First-principles data

Within HSE06, ordered In0.25Ga1.75O3 (space group #2) is found to have a computed band gap of 3.94 eV.
Within HSE06, Br3 Na1 (space group #62) is found to have a computed band gap of 3.23 eV.